Computed values

* C3NH5I, nanosheet, on the lattice of C3NH5Br: r2SCAN+D3(BJ) VBM depth below vacuum 6.68 eV
* MgCl2, sheet, +1% biaxial strain in its plane: HSE12s VBM depth below vacuum 9.45 eV
* ZrNI, sheet: HSE VBM depth below vacuum 6.41 eV
* InTe, nanosheet, on the lattice of InSe: GGA-PBEsol VBM depth below vacuum 4.81 eV
* InSe, sheet, +1.6% uniaxial strain along a shortest lattice vector: GGA-PBEsol VBM depth below vacuum 5.97 eV
* Ga4TeSeS2, sheet, -1.5% uniaxial strain along a shortest lattice vector: MS2 (remark: doubtful) VBM depth below vacuum 5.46 eV
* ordered W0.5Mo0.5O3, nanosheet, +1% biaxial strain in its plane: PBE0@PBE (remark: doubtful) VBM depth below vacuum 10.35 eV
* InSbSiTe4, nanosheet: HSE06@PBE (remark: doubtful) VBM depth below vacuum 4.60 eV
* Hf3TiS8, sheet: GGA-PBEsol VBM depth below vacuum 6.14 eV
* As2Sb2STe5, sheet: HSE VBM depth below vacuum 4.77 eV
* CuCl2, nanosheet: r²SCAN VBM depth below vacuum 7.11 eV
* PtO2, sheet: r²SCAN VBM depth below vacuum 7.33 eV
* ordered SnSe0.5Te0.5, nanosheet: HSE12 VBM depth below vacuum 4.29 eV
* SnTe, nanosheet: DFT-LDA VBM depth below vacuum 4.20 eV
* BiSbTe3, sheet: HSEsol VBM depth below vacuum 5.47 eV
* SnCdSeTe, nanosheet: MS2 (remark: doubtful) VBM depth below vacuum 4.79 eV